Calculated properties

compound & case & method & remark & result \\
\hline
a-InGaZnO (In:Ga:Zn = 1:2:1) & Ga atom (neighbours O at 1.80, 1.86 and 1.92 Å; nearest metal Ga at 2.78 Å; 2.54 Å from the defect) with the most spin in its sphere at an O vacancy holding one H (charge 0; as H on metal; the missing O was bonded to 1 In, 1 Ga and 1 Zn; nearest metals In at 2.0 Å, Zn at 2.1 Å, Ga at 2.5 Å, Ga at 3.2 Å and Zn at 3.5 Å) & LAK on r2SCAN geometries & a learned potential made the glass; this form is never the stable one in HSE06 & net s spin on the atom (in its PAW sphere) 0.073 electrons; net p spin on the atom (in its PAW sphere) 0.102 electrons; net d spin on the atom (in its PAW sphere) 0.016 electrons \\
Ga$_{2}$O$_{3}$ (amorphous) & O atom (neighbours Ga at 1.85 Å (which has 4 O), Ga at 1.86 Å (4 O), Ga at 1.99 Å (4 O); 3.24 Å from the defect) at an O vacancy holding two H (charge +1; as one H on metal and a hydroxyl; the missing O was bonded to 3 Ga; nearest metals Ga at 1.9 Å, Ga at 1.9 Å, Ga at 2.5 Å, Ga at 3.3 Å and Ga at 3.5 Å) & HSE06 on r2SCAN geometries & a learned potential made the glass; this form is never the stable one in HSE06 & net s spin on the atom (in its PAW sphere) 0.017 electrons; net p spin on the atom (in its PAW sphere) 0.058 electrons \\